{"compound": "ScAgC2", "space_group": "P4/nmm, no. 129", "method": "r2SCAN", "remark": "doubtful: it includes the strain energy of another functional's geometry", "formation energy [eV per atom]": 0.1}
{"compound": "YLuO3", "space_group": "P3m1", "system": "P3m1 order with 17% unlike pairs", "method": "MACE-MPA-0 (machine-learned potential)", "formation energy [eV per atom]": -3.7}